{"formula": "an isolated pair of neutral C and Te atoms", "case": "lowest electronic state found, spin-unrestricted", "xc": "scalar-relativistic PBE0", "remark": "unlike r2SCAN's", "excess of α over β electrons at an interatomic distance of 1 Å": 0.00}
{"formula": "pair of neutral B and Cu atoms in vacuum", "case": "lowest electronic state found, unrestricted calculation", "xc": "scalar-relativistic Hartree-Fock", "remark": "unlike r2SCAN's", "excess of α over β electrons at an interatomic distance of 1.5 Å": 2, "excess of α over β electrons at an interatomic distance of 1.6 Å": 2}
{"formula": "pair of neutral Nb and Au atoms in vacuum", "case": "lowest electronic state found, unrestricted calculation", "xc": "scalar-relativistic r2SCAN", "excess of α over β electrons at an interatomic distance of 0.8 Å": 4, "excess of α over β electrons at an interatomic distance of 0.9 Å": 4, "excess of α over β electrons at an interatomic distance of 1 Å": 4, "excess of α over β electrons at an interatomic distance of 1.1 Å": 4, "excess of α over β electrons at an interatomic distance of 1.2 Å": 4, "excess of α over β electrons at an interatomic distance of 1.3 Å": 4}
{"formula": "pair of neutral Co and Ir atoms in vacuum", "case": "lowest electronic state found, unrestricted calculation", "xc": "scalar-relativistic r2SCAN", "excess of α over β electrons at an interatomic distance of 0.9 Å": 2, "excess of α over β electrons at an interatomic distance of 1 Å": 2, "excess of α over β electrons at an interatomic distance of 1.1 Å": 2, "excess of α over β electrons at an interatomic distance of 1.2 Å": 2, "excess of α over β electrons at an interatomic distance of 1.3 Å": 2, "excess of α over β electrons at an interatomic distance of 1.4 Å": 2}
{"formula": "pair of neutral Be and Fe atoms in vacuum", "case": "lowest electronic state found, unrestricted calculation", "xc": "scalar-relativistic CCSD(T)", "remark": "unlike r2SCAN's", "excess of α over β electrons at an interatomic distance of 0.8 Å": 0.00, "excess of α over β electrons at an interatomic distance of 1.6 Å": 4}
{"formula": "pair of neutral Nb and Tl atoms in vacuum", "case": "lowest electronic state found, unrestricted calculation", "xc": "scalar-relativistic r2SCAN", "excess of α over β electrons at an interatomic distance of 0.4 Å": 2, "excess of α over β electrons at an interatomic distance of 0.6 Å": 2, "excess of α over β electrons at an interatomic distance of 0.7 Å": 2, "excess of α over β electrons at an interatomic distance of 0.8 Å": 2, "excess of α over β electrons at an interatomic distance of 0.9 Å": 2, "excess of α over β electrons at an interatomic distance of 1 Å": 2}
{"formula": "an isolated pair of neutral Pd atoms", "case": "lowest electronic state found, spin-unrestricted", "xc": "scalar-relativistic ωB97M-V", "remark": "unlike r2SCAN's", "excess of α over β electrons at an interatomic distance of 0.7 Å": 2, "excess of α over β electrons at an interatomic distance of 0.8 Å": 2, "excess of α over β electrons at an interatomic distance of 1.4 Å": 0.00}
{"formula": "pair of neutral Rh and Cs atoms in vacuum", "case": "lowest electronic state found, unrestricted calculation", "xc": "scalar-relativistic r2SCAN", "excess of α over β electrons at an interatomic distance of 1 Å": 0.00, "excess of α over β electrons at an interatomic distance of 1.1 Å": 0.00, "excess of α over β electrons at an interatomic distance of 1.2 Å": 0.00, "excess of α over β electrons at an interatomic distance of 1.3 Å": 0.00, "excess of α over β electrons at an interatomic distance of 1.4 Å": 0.00, "excess of α over β electrons at an interatomic distance of 1.5 Å": 0.00}
{"formula": "pair of neutral Cs and Hg atoms in vacuum", "case": "lowest electronic state found, unrestricted calculation", "xc": "scalar-relativistic ωB97M-V", "remark": "unlike r2SCAN's", "excess of α over β electrons at an interatomic distance of 0.7 Å": 5}
{"formula": "pair of neutral Ne and Rb atoms in vacuum", "case": "lowest electronic state found, unrestricted calculation", "xc": "scalar-relativistic r2SCAN", "excess of α over β electrons at an interatomic distance of 0.5 Å": 1, "excess of α over β electrons at an interatomic distance of 0.6 Å": 1, "excess of α over β electrons at an interatomic distance of 0.7 Å": 1, "excess of α over β electrons at an interatomic distance of 0.8 Å": 1, "excess of α over β electrons at an interatomic distance of 0.9 Å": 1, "excess of α over β electrons at an interatomic distance of 1 Å": 1}
{"formula": "pair of neutral S and As atoms in vacuum", "case": "lowest electronic state found, unrestricted calculation", "xc": "scalar-relativistic LDA", "remark": "unlike r2SCAN's", "excess of α over β electrons at an interatomic distance of 0.4 Å": 1, "excess of α over β electrons at an interatomic distance of 0.6 Å": 1}
{"formula": "pair of neutral Ir and Pb atoms in vacuum", "case": "lowest electronic state found, unrestricted calculation", "xc": "scalar-relativistic CCSD(T)", "remark": "unlike r2SCAN's", "excess of α over β electrons at an interatomic distance of 0.45 Å": 3}
{"formula": "pair of neutral Zr and Lu atoms in vacuum", "case": "lowest electronic state found, unrestricted calculation", "xc": "scalar-relativistic r2SCAN", "excess of α over β electrons at an interatomic distance of 0.8 Å": 1, "excess of α over β electrons at an interatomic distance of 0.9 Å": 3, "excess of α over β electrons at an interatomic distance of 1 Å": 1, "excess of α over β electrons at an interatomic distance of 1.1 Å": 1, "excess of α over β electrons at an interatomic distance of 1.2 Å": 3, "excess of α over β electrons at an interatomic distance of 1.3 Å": 3}
{"formula": "an isolated pair of neutral Pd and Au atoms", "case": "lowest electronic state found, spin-unrestricted", "xc": "scalar-relativistic ωB97M-V", "remark": "unlike r2SCAN's", "excess of α over β electrons at an interatomic distance of 0.45 Å": 3}
{"formula": "pair of neutral Zr and Pd atoms in vacuum", "case": "lowest electronic state found, unrestricted calculation", "xc": "scalar-relativistic MP2", "remark": "unlike r2SCAN's", "excess of α over β electrons at an interatomic distance of 0.45 Å": 2, "excess of α over β electrons at an interatomic distance of 0.5 Å": 2, "excess of α over β electrons at an interatomic distance of 0.7 Å": 4}
{"formula": "an isolated pair of neutral N and Sn atoms", "case": "lowest electronic state found, spin-unrestricted", "xc": "scalar-relativistic r2SCAN", "excess of α over β electrons at an interatomic distance of 0.45 Å": 1, "excess of α over β electrons at an interatomic distance of 0.5 Å": 1, "excess of α over β electrons at an interatomic distance of 0.6 Å": 1, "excess of α over β electrons at an interatomic distance of 0.7 Å": 1, "excess of α over β electrons at an interatomic distance of 0.8 Å": 1, "excess of α over β electrons at an interatomic distance of 0.9 Å": 1}
{"formula": "an isolated pair of neutral I and Ta atoms", "case": "lowest electronic state found, spin-unrestricted", "xc": "scalar-relativistic ωB97M-V", "remark": "unlike r2SCAN's", "excess of α over β electrons at an interatomic distance of 2.4 Å": 2}
{"formula": "Ni + Ni system (two neutral atoms in free space)", "case": "lowest electronic state found, unrestricted calculation", "xc": "scalar-relativistic LDA", "remark": "unlike r2SCAN's", "excess of α over β electrons at an interatomic distance of 1 Å": 2, "excess of α over β electrons at an interatomic distance of 1.1 Å": 0.00, "excess of α over β electrons at an interatomic distance of 1.2 Å": 0.00, "excess of α over β electrons at an interatomic distance of 1.3 Å": 0.00}
{"formula": "pair of neutral Li and Si atoms in vacuum", "case": "lowest electronic state found, unrestricted calculation", "xc": "scalar-relativistic r2SCAN", "excess of α over β electrons at an interatomic distance of 1.2 Å": 1, "excess of α over β electrons at an interatomic distance of 1.3 Å": 1, "excess of α over β electrons at an interatomic distance of 1.4 Å": 3, "excess of α over β electrons at an interatomic distance of 1.5 Å": 3, "excess of α over β electrons at an interatomic distance of 1.6 Å": 3, "excess of α over β electrons at an interatomic distance of 1.8 Å": 3}
{"formula": "pair of neutral Cu and Ga atoms in vacuum", "case": "lowest electronic state found, unrestricted calculation", "xc": "scalar-relativistic r2SCAN", "excess of α over β electrons at an interatomic distance of 1.3 Å": 2, "excess of α over β electrons at an interatomic distance of 1.4 Å": 0.00, "excess of α over β electrons at an interatomic distance of 1.5 Å": 0.00, "excess of α over β electrons at an interatomic distance of 1.6 Å": 0.00, "excess of α over β electrons at an interatomic distance of 1.8 Å": 0.00, "excess of α over β electrons at an interatomic distance of 2 Å": 0.00}
{"formula": "an isolated pair of neutral K and I atoms", "case": "lowest electronic state found, spin-unrestricted", "xc": "scalar-relativistic r2SCAN", "excess of α over β electrons at an interatomic distance of 2.2 Å": 0.00, "excess of α over β electrons at an interatomic distance of 2.4 Å": 0.00, "excess of α over β electrons at an interatomic distance of 2.6 Å": 0.00}
{"formula": "pair of neutral F and Os atoms in vacuum", "case": "lowest electronic state found, unrestricted calculation", "xc": "scalar-relativistic LDA", "remark": "unlike r2SCAN's", "excess of α over β electrons at an interatomic distance of 0.6 Å": 1}
{"formula": "an isolated pair of neutral Al and Hg atoms", "case": "lowest electronic state found, spin-unrestricted", "xc": "scalar-relativistic LDA", "remark": "unlike r2SCAN's", "excess of α over β electrons at an interatomic distance of 1.2 Å": 1}
{"formula": "an isolated pair of neutral Sc and Kr atoms", "case": "lowest electronic state found, spin-unrestricted", "xc": "scalar-relativistic MP2", "remark": "unlike r2SCAN's", "excess of α over β electrons at an interatomic distance of 1.2 Å": 1}
{"formula": "pair of neutral La and Os atoms in vacuum", "case": "lowest electronic state found, unrestricted calculation", "xc": "scalar-relativistic r2SCAN", "excess of α over β electrons at an interatomic distance of 0.4 Å": 1, "excess of α over β electrons at an interatomic distance of 0.45 Å": 3, "excess of α over β electrons at an interatomic distance of 0.5 Å": 3, "excess of α over β electrons at an interatomic distance of 0.6 Å": 3, "excess of α over β electrons at an interatomic distance of 0.7 Å": 3, "excess of α over β electrons at an interatomic distance of 0.8 Å": 3}
{"formula": "pair of neutral Rb and I atoms in vacuum", "case": "lowest electronic state found, unrestricted calculation", "xc": "scalar-relativistic r2SCAN", "excess of α over β electrons at an interatomic distance of 0.3 Å": 2, "excess of α over β electrons at an interatomic distance of 0.35 Å": 2, "excess of α over β electrons at an interatomic distance of 0.4 Å": 0.00, "excess of α over β electrons at an interatomic distance of 0.45 Å": 2, "excess of α over β electrons at an interatomic distance of 0.5 Å": 6, "excess of α over β electrons at an interatomic distance of 0.6 Å": 2}
{"formula": "pair of neutral Y and Ba atoms in vacuum", "case": "lowest electronic state found, unrestricted calculation", "xc": "scalar-relativistic LDA", "remark": "unlike r2SCAN's", "excess of α over β electrons at an interatomic distance of 0.7 Å": 1, "excess of α over β electrons at an interatomic distance of 1.5 Å": 3, "excess of α over β electrons at an interatomic distance of 2.2 Å": 1, "excess of α over β electrons at an interatomic distance of 2.4 Å": 1}
{"formula": "pair of neutral As and I atoms in vacuum", "case": "lowest electronic state found, unrestricted calculation", "xc": "scalar-relativistic r2SCAN", "excess of α over β electrons at an interatomic distance of 0.3 Å": 2, "excess of α over β electrons at an interatomic distance of 0.45 Å": 2, "excess of α over β electrons at an interatomic distance of 0.5 Å": 4, "excess of α over β electrons at an interatomic distance of 0.6 Å": 4, "excess of α over β electrons at an interatomic distance of 0.7 Å": 2, "excess of α over β electrons at an interatomic distance of 0.8 Å": 2}
{"formula": "pair of neutral Mg and Al atoms in vacuum", "case": "lowest electronic state found, unrestricted calculation", "xc": "scalar-relativistic CCSD(T)", "remark": "unlike r2SCAN's", "excess of α over β electrons at an interatomic distance of 2 Å": 1}
{"formula": "an isolated pair of neutral Si and Xe atoms", "case": "lowest electronic state found, spin-unrestricted", "xc": "scalar-relativistic r2SCAN", "excess of α over β electrons at an interatomic distance of 0.6 Å": 2, "excess of α over β electrons at an interatomic distance of 0.7 Å": 2, "excess of α over β electrons at an interatomic distance of 0.8 Å": 2, "excess of α over β electrons at an interatomic distance of 0.9 Å": 2, "excess of α over β electrons at an interatomic distance of 1 Å": 2, "excess of α over β electrons at an interatomic distance of 1.1 Å": 2}
{"formula": "pair of neutral Na and Ag atoms in vacuum", "case": "lowest electronic state found, unrestricted calculation", "xc": "scalar-relativistic r2SCAN", "excess of α over β electrons at an interatomic distance of 2.2 Å": 0.00}
{"formula": "pair of neutral Br and Tl atoms in vacuum", "case": "lowest electronic state found, unrestricted calculation", "xc": "scalar-relativistic r2SCAN", "remark": "spin-contaminated, so the true ground state's may differ", "excess of α over β electrons at an interatomic distance of 0.45 Å": 0.00, "excess of α over β electrons at an interatomic distance of 0.5 Å": 0.00}